When Ag2ScGaSSe3 [P1] is calculated with r2SCAN (remark: doubtful), the directional harmonic mean hole mass ⟨1/m_h*⟩⁻¹ is 1.079 mₑ. We ran PBEsol on RaTe3 [P-42_1m] (remark: doubtful) and found that its directional harmonic mean hole mass ⟨1/m_h*⟩⁻¹ is 0.554 mₑ. We ran rVV10 on Ag2Pb2S3 [C2/m] and found that its directional harmonic mean hole mass ⟨1/m_h*⟩⁻¹ is 0.517 mₑ. When ordered Zn0.5Cd0.5N2F2 [C2/m] is calculated with LDA (remark: doubtful), the directional harmonic mean hole mass ⟨1/m_h*⟩⁻¹ is 3.492 mₑ. When K2TeO3 [Cc] is calculated with r2SCAN, the directional harmonic mean hole mass ⟨1/m_h*⟩⁻¹ is 2.845 mₑ, the Voigt–Reuss–Hill shear modulus is 12.81 GPa, the Hill Young's modulus E_H is 32.94 GPa, the Poisson's ratio (Hill) is 0.285 and the longitudinal acoustic velocity (polycrystalline average) is 3.484 km/s. We ran r2SCAN on Rb2Cd2SSe2 [C2/m] (remark: doubtful) and found that its directional harmonic mean hole mass ⟨1/m_h*⟩⁻¹ is 0.764 mₑ. We ran PBEsol on Mg3In2O6 [R3m] (remark: doubtful) and found that its directional harmonic mean hole mass ⟨1/m_h*⟩⁻¹ is 2.423 mₑ. When RbMgBi [P4/nmm] is calculated with WC, the directional harmonic mean hole mass ⟨1/m_h*⟩⁻¹ is 0.404 mₑ.